With HSE06, we obtain for a neutral Te vacancy (site 4 of 7) in ordered ZnSe0.125Te0.875 [P3m1] (48 atoms per supercell, pure elements as reference) (remark: doubtful: it includes the strain energy of another functional's geometry) a formation energy of 3.44 eV.

With r²SCAN, we obtain for substitutional Ga on the Ge site in Cs2GeF2Cl4 [I4/mmm] (1 of 4 replaced) (remark: doubtful) a net spin moment of the cell of 0.000 μB and a largest spin moment on one atom of 0.050 μB.

Calculations on substitutional Si on the Ge site in YAlGeO5 [Pbam] (1 of 4 replaced) with HSE06 yield a theoretical widest gap near the Fermi level of 6.206 eV and a theoretical gap between filled and empty levels of 6.206 eV.

With HISS, we obtain for a neutral Sc vacancy (site 3 of 3) in Sc5Rh6Ga [Immm] (cell size N_atoms = 24) a density of states within about 0.4 eV of the Fermi level of 0.249 states/eV per atom.

Calculations on ordered Mg0.5Zn0.5S0.25Se0.25Te0.5 [P-4] with HSE06 yield a density of 4.236 g/cm³, a mean distance to the nearest neighbour of 2.503 Å, a lattice constant a of 5.977 Å, a lattice constant c of 11.98 Å and a mean distance from Mg to its 4 nearest neighbours of 2.638 Å.

With r²SCAN+D3(BJ), we obtain for the ordered ZnSn0.5Ge0.5As2(100) surface [I-4] (t_film = 8.6 Å) a theoretical smallest direct gap of 0.597 eV.

With HSE06, we obtain for the Mg4In4Sn(001) surface [I4/mmm] (t_film = 6.6 Å) (remark: doubtful) a density of states within about 0.2 eV of the Fermi level of 0.395 states/eV per atom.

With r²SCAN, we obtain for a neutral native Pt interstitial in La2Ir3PtSn4 [P-4m2] (cell size N_atoms = 30) a density of states within about 0.4 eV of the Fermi level of 0.579 states/eV per atom.

Calculations on a neutral Fe-on-Mn antisite in Mn2Cr3FeO8 [R-3m] (28-atom cell) with PBEsol yield a net spin moment of the cell of 7.024 μB and a largest spin moment on one atom of 3.784 μB.

Calculations on the (101) surface of BaMg2Bi2 [I4/mmm] (4.4 Å film) with r²SCAN yield an ionization potential of 3.95 eV.

Calculations on the Sc3Rh2PdGa3(10-10) surface [P-62m] (t_film = 12.4 Å) with r²SCAN yield a surface energy of 1.79 J/m².

With r²SCAN, we obtain for VCu2 [P6/mmm] a volume of 11.9 Å³ per atom.

With HSE06, we obtain for the (100) surface of MnPdNiGa [I-4m2] (5.7 Å film) a density of states within about 0.2 eV of the Fermi level of 0.370 states/eV per atom, a spin polarisation near the Fermi level of -6.41 % and a largest spin moment on one atom of 4.525 μB.

With r²SCAN, we obtain for the ordered Mg0.4Cd0.6Se0.4Te0.6(010) surface [Imm2] (t_film = 6.7 Å) a surface energy of 0.37 J/m².

With PBEsol, we obtain for LiZrRhPb [F-43m] a bulk modulus of 127 GPa.

Calculations on Ta4ZnC2P [P-6m2] with PBEsol yield a density of states within about 0.4 eV of the Fermi level of 0.312 states/eV per atom.

Calculations on the Sc2AgGa2(100) surface [P4/mbm] (t_film = 6.7 Å) with vdW-DF3-opt2 yield a work function of 3.77 eV.

With PBEsol, we obtain for the YBiO4(001) surface [P2/c] (t_film = 10.9 Å) an electron affinity of 6.31 eV.

With LDA, we obtain for the (10-10) surface of UPtAl [P-62m] (17.8 Å film) (remark: doubtful: it includes the strain energy of another functional's geometry) a surface energy of 2.02 J/m².

With r²SCAN, we obtain for substitutional I on the Te site in KBiSTe [R3m] (1 of 7 replaced) a lattice constant a of 4.416 Å, a lattice constant c of 23.23 Å, a mean distance from the doped site to its 3 nearest neighbours of 3.458 Å and a change in volume per atom of 2.234 %.

With PBEsol+SOC, we obtain for the CoPd2(001) surface [Immm] (t_film = 8.1 Å) a surface energy of 2.09 J/m².

With PBEsol, we obtain for In2Sn7 [P-31m] a volume of 26.4 Å³ per atom.

Calculations on substitutional Ir on the Pt site (4-fold site) in Ca2Pt3AlSi4 [C222] (1 of 9 replaced) with PET-OMat-S (machine-learned potential) yield a substitution energy of 0.41 eV.

With r²SCAN, we obtain for substitutional Sn on the Ge site in CdIn2GeAs4 [I-42m] (1 of 4 replaced) a theoretical gap between filled and empty levels of 0.031 eV.

With r²SCAN, we obtain for Zn substituting for Al (next to 8 Al and 4 Rh) in Rh2Al5 [P63/mmc] (1 in 20) a density of states within about 0.4 eV of the Fermi level of 0.230 states/eV per atom.

Calculations on substitutional H on the O site (next to 1 Cu) in Ca2CuO3 [Immm] (dopant: H, 3.7%) with r²SCAN yield a density of states within about 0.4 eV of the Fermi level of 0.144 states/eV per atom.

Calculations on substitutional Ge on the Al site in Zr2VAl3 [R-3m] (1 of 12 replaced) with HSE06 yield a density of states within about 0.4 eV of the Fermi level of 0.590 states/eV per atom.

With WC, we obtain for PoSe3 [Im-3m] (remark: doubtful) an energy of mixing from Po and Se in the Pm-3m structure of 2.666 meV/atom.

With r²SCANh, we obtain for substitutional Br on the Te site in NaLiTe [Pnma] (1 of 8 replaced) a theoretical widest gap near the Fermi level of 2.764 eV and a theoretical gap between filled and empty levels of 0.000 eV.

With PBEsol, we obtain for substitutional P on the O site (site 1 of 11) in Magnéli phase Ti6O11 [P-1] (1 of 22 replaced) (remark: doubtful) a substitution energy of 6.32 eV.

Calculations on the Ca2NH(11-20) surface [R-3m] (t_film = 10.6 Å) with HSE06 yield an electron affinity of 1.31 eV.

With rSCAN, we obtain for the Sr3SSe2(010) surface [Immm] (t_film = 12.3 Å) (remark: doubtful: it includes the strain energy of another functional's geometry) a surface energy of 0.41 J/m².